Simulation summary

According to PBEsol at r2SCAN's lattice, C in an interstitial position paired with a substitutional Sn atom (C_i–Sn_Si) in diamond cubic Si (charge -1, Cs symmetry, local vibrational mode: the highest of 4 found about its light atoms) (remark: the defect has a further local mode, which wasn't calculated) has a harmonic wavenumber (64-site cell, one k-point) of 1040 cm-1.
According to DD-PBE0 on HSE06 geometries, Zr on Si's site next to interstitial Cu in α-quartz SiO2 (space group P3221) (charge +2, spin 1/2, about C1 symmetry, nucleus: Si with 4 O at 1.59 to 1.66 Å, 2.82 Å from the atom with the most spin) has a net spin on the atom (in its Voronoi cell) of 0.001 electrons.
At the ωB97M-V/SMD//B3LYP-D4 level, the aqueous cleavage of the Ge-O bond of Ge(OH)3-OSiH3 (a cluster model of SiGe's oxide) by water (2 further explicit waters, in pure water, associative path) (remark: this method missed its lab check) shows a Gibbs energy of the reactant complex relative to the separated reactants (25 °C) of 18.1 kJ/mol, a Gibbs energy of the first intermediate relative to the separated reactants (adduct, 25 °C) of 28.3 kJ/mol, a Gibbs energy of the second intermediate relative to the separated reactants (adduct, 25 °C) of 61.4 kJ/mol, a Gibbs energy of the third transition state relative to the separated reactants (2 H transfers, 25 °C) of 62.4 kJ/mol, a Gibbs energy of the third intermediate relative to the separated reactants (adduct, 25 °C) of 44.2 kJ/mol and a Gibbs energy of the product complex relative to the separated reactants (25 °C) of 25.3 kJ/mol.
At the r2SCAN+rVV10 level, the NbOI2-type ZrOI2 monolayer (relaxed from a polar initial structure) (remark: not checked against measurements; it has no polar well) shows a valence band maximum relative to the vacuum above (at Γ) of -5.955 eV and a conduction band minimum relative to the vacuum above (at Γ) of -4.670 eV.
According to r²SCAN, an O atom (neighbours Ga at 1.86 Å (which has 4 O), Ga at 1.88 Å (4 O), Zn at 2.04 Å (4 O); 3.5 Å from the defect) at an O vacancy (charge 0; the missing O was bonded to 2 Ga and 1 Zn; nearest metals Ga at 1.2 Å, Ga at 1.7 Å, Zn at 2.7 Å, Ga at 3.1 Å and Zn at 3.3 Å) in Ga-Zn-O in the amorphous phase (Ga:Zn at. ratio 1:1) (remark: not checked against measurements; a learned potential made the glass; with the core hole its sign may differ) has an initial-state O 1s binding-energy shift (relative to its element's mean in the defect-free film) of 0.37 eV and an initial-state O 1s binding-energy shift (relative to the same atom without the defect) of -0.88 eV.
According to HSE, polar o-Hf0.5Zr0.5O2 with 6.25% of the cations replaced by Na and 4.69% of the O sites left vacant as compensation (mechanically free, single Hf15Zr15Na2O61 SQS, monodomain, long axis as 1, polarization as 3, sign of P taken from the fluorite reference) (remark: not checked against measurements) has an elastic constant C44 of 67 GPa, an elastic constant C55 of 58 GPa and an elastic constant C66 of 79 GPa.
According to HSE06 ΔSCF on r2SCAN geometries, an O atom (neighbours Ga at 1.82 Å (which has 4 O), Zn at 2.00 Å (3 O), In at 2.11 Å (5 O), Zn at 2.24 Å (6 O); 2.41 Å from the defect) at an O vacancy holding one H (charge -1; as H on metal; the missing O was bonded to 1 In and 2 Zn; nearest metals Zn at 1.8 Å, In at 1.9 Å, Zn at 1.9 Å, In at 3.1 Å and Ga at 3.5 Å) in amorphous In-Ga-Zn oxide (In:Ga:Zn = 3:1:2) (remark: not checked against measurements; a learned potential made the glass; it may ionize in a larger cell; metals trap two of the electrons, and in HSE06 such forms are almost never as stable as charge +1; without the cell's charged background, about 0.2 eV higher per unit of positive charge) has a core-level O 1s binding-energy shift (relative to its element's mean in the defect-free film) of -0.19 eV.
According to HSE06 ΔSCF, an N atom (bonded to 1 Si at 1.88 Å and 3 Ga at 1.89 to 1.97 Å; bonded to the added Si; 1.6 Å into the GaN from the interface at the Ga face (0001) of GaN) at a Ga dangling bond (backed by three N) with Si in place of the Ga (charge 0; 0.6 Å into the GaN from the interface at the Ga face (0001) of GaN) in a stack of SiO2/GaN system (polar GaN orientations) (remark: atoms' shifts narrowly missed their lab check; one small model of the interface) has a core-level N 1s binding-energy shift (relative to the mean line inside the GaN without the defect) of -0.42 eV.
According to LAK on r2SCAN geometries, a Ga atom (neighbours O at 1.86, 1.91 and 1.92 Å; nearest metal Ga at 2.92 Å; 2.04 Å from the defect) with the most spin in its sphere at an O vacancy holding one H (charge 0; as H on metal; the missing O was bonded to 2 Ga and 1 Zn; nearest metals Ga at 1.8 Å, Ga at 2.0 Å, Zn at 2.4 Å, Ga at 3.6 Å and Ga at 3.6 Å) in Ga-Zn-O in the amorphous phase (Ga:Zn at. ratio 2:1) (remark: a learned potential made the glass; it may ionize in a larger cell; this form is never the stable one in HSE06) has a net s spin on the atom (in its PAW sphere) of 0.209 electrons, a net p spin on the atom (in its PAW sphere) of 0.116 electrons and a net d spin on the atom (in its PAW sphere) of -0.005 electrons.
At the GGA-PBEsol level, the Ag_2 cluster on a 1T-SnS2 monolayer (not reacted with the substrate) (remark: the same calculation in r2SCAN+rVV10 missed its lab check) shows an energy of the heaped or upright form less the flat-lying form of 0.48 eV.
At the ωB97M-V//ωB97X-D3(BJ) level, the gas-phase reaction Ru(cyclo[CHCHCHCHN])(EtCp) + Si(CH3)(OSiH3)3 → Ru(cyclo[CHCHCHCHN])(CH3) + Si(OSiH3)3(cyclo[C(CH2CH3)CHCHCHCH]) (second reactant: a molecular model of a methyl; surface modeled: a low-k organosilicate) (remark: not checked against measurements) shows a reaction enthalpy at 298 K of 366.5 kJ/mol, a Gibbs energy of reaction at 100 °C and 1 bar of 358.7 kJ/mol, a Gibbs energy of reaction at 200 °C and 1 bar of 356.8 kJ/mol, a Gibbs energy of reaction at 300 °C and 1 bar of 354.9 kJ/mol and a Gibbs energy of reaction at 400 °C and 1 bar of 353.0 kJ/mol.
According to rev-vdW-DF2, N2O* dissociation to N2* and O* on the Ru(0001) surface at a Cp precoverage of 1.9 nm⁻² (A = 1.59 nm²) (remark: this method missed its lab check on clean surfaces' barriers; the clean surface's value is doubtful; the clean surface's cell may differ in width) has an energy of the transition state less that on the clean surface, both relative to the gas of -0.16 eV.